Formula, Symmetry, System, experiment, Functional, Remark, Result
Pd3Se8(10-11), "R-3, #148", -, -, RPBE, relaxed again to a volume 8% larger than its try's, E_ads(H) from RPBE 0.054 eV; adsorption energy of CO calculated with the RPBE functional -0.03 eV; ΔE_H* − ΔE_CO* from RPBE 0.09 eV
Bi2WO6, "Aea2, #41", -, -, r2SCAN+rVV10, -, "energy of the next band above the CBM at the same k-point, relative to the CBM 1.06 eV; smallest energy separation to the next band among states near the valence band maximum 0.15 eV; m_h* along the lightest direction 2.26 m0; maximum eigenvalue of the hole effective-mass tensor 6.87 m0; abs(E_v↑ − E_v↓) 0.00 eV; splitting between the top two valence bands at the VBM 0.43 eV"
Hf4ZrN5, I4/m, (001) surface, -, DFT-PBEsol, -, work function Φ 2.3 eV
TiGeSi, "C2/c, #15", N at an interstitial site, -, DFT-r2SCAN, -, binding energy for single-N insertion -0.90 eV; partial atomic volume of a single added N atom 9.7 Å3; net cell magnetic moment change ΔM for one added N atom 0.00 μ_B
Bi4MnFe3O12(120), "P1, #1", -, -, r2SCAN+rVV10, from the mean of two unlike faces, ionization potential (semilocal DFT) 5.15 eV; semilocal EA 4.38 eV
Y2NiZn(110), "Fm-3m, #225", -, -, the study of adsorption in HSE06+D4 (starting from r2SCAN's structures), -, HSE06+D4 adsorption energy of hydrogen -0.97 eV; energy of adsorption of CH3 from the D4-corrected HSE06 hybrid functional -0.28 eV; HSE06-D4 adsorption energy of H relative to that of CH3 -0.69 eV
PuPd8, I4/mmm, (301) surface, -, RPBE, -, E_ads(H) from RPBE -0.45 eV; E_ads(S) from RPBE -1.298 eV; RPBE adsorption energy difference E_ads(H) − E_ads(S) 0.85 eV
K2Ca2Si2O7, "P-31m, #162", -, -, DFT-HSE06, -, calculated energy gap 6.6 eV
Ta3Fe3AlSi5(101), "Immm, #71", -, -, DFT-r2SCAN, -, work function Φ 3.9 eV
Ca7SnGe16O40, C2, -, -, DFT-HSE06, -, calculated energy gap 3.2 eV
La3BiO2, I4/mmm, "neutral La vacancy, La-rich", -, DFT-r2SCAN, -, defect formation energy -0.2 eV
Ag2CdSiTe3Se, "Cm, #8", -, -, HSE06+D3, -, calculated energy gap 1.3 eV
B2 NiAl, Pm-3m, -, formation enthalpy -118 kJ/mol, DFT-r2SCAN, -, E_f -0.7 eV/atom
Ag2ZnSnS4, I-42m, -, "Ag2ZnSnS4 (pirquitasite, I-4): density 4.822 g/cm³ (X-ray density, natural mineral)", DFT-r2SCAN, -, calculated density 4.78 g/cm³; formation energy ΔE_cp relative to the most competing phases 20 meV per atom; E_coh 3.27 eV/atom
Cu2HgIn2S5, Cm, -, -, DFT-r2SCAN, -, calculated density 5.39 g/cm³; formation energy ΔE_cp relative to the most competing phases 13 meV per atom; E_coh 3.32 eV/atom; DOS(E_F) 0.00 per eV per atom
GaAsSe3, "Cmc2_1, #36", -, -, rev-vdW-DF2, -, calculated density 5.11 g/cm³
TaNb3Se2, C2/m, (001) surface, -, DFT-r2SCAN, -, non-dissociative H2 adsorption energy with the r2SCAN functional -0.34 eV
PtTe7Se32, "P1, #1", -, -, r2SCAN+rVV10, -, calculated density 4.91 g/cm³; formation energy ΔE_cp relative to the most competing phases 120 meV per atom; E_coh 2.66 eV/atom
LaRu3B2(20-21), "P6/mmm, #191", -, -, DFT-r2SCAN, -, specific surface energy 1.9 J/m²
La2MnSb4, "P-4m2, #115", -, -, "r2SCAN, harmonic", -, "r2SCAN frequency of the lowest optical mode at Γ (negative values denote imaginary frequencies) 57 cm⁻¹; r2SCAN frequency of the highest-lying Γ phonon before the LO-TO correction 205 cm⁻¹; lowest cell-doubling phonon frequency (r2SCAN, negative if imaginary) 32 cm⁻¹; phonon ω_min (r2SCAN, negative if imaginary, else 0) 0 cm⁻¹; upper limit of the r2SCAN phonon spectrum 215 cm⁻¹; r²SCAN mean phonon frequency 110 cm⁻¹"
Zn3BeSe4, I-42m, -, -, "HSE06 with spin-orbit coupling where it matters, at 300 K", -, density of states effective mass of holes calculated with the HSE06 hybrid functional 0.73 m0
Sr3Ta2O8, "C2/c, #15", -, -, DFT-HSE06, -, calculated energy gap 5.6 eV
InGeSe3, "P-31m, #162", P at an interstitial site, -, "the study of a defect (r2SCAN+rVV10, against HSE06's band edges)", -, "formation energy of the defect with the Fermi level at mid-gap, under growth conditions that favour it 1.72 eV; midgap interstitial formation energy E_form relative to the elemental phase 1.72 eV"
Pb5Zr2Ti3O15, "Pmm2, #25", Li at an interstitial site, -, "r2SCAN, against HSE06's band edges", -, defect donor level below the conduction band edge 0.32 eV; deepest defect level measured from the nearest band edge 0.32 eV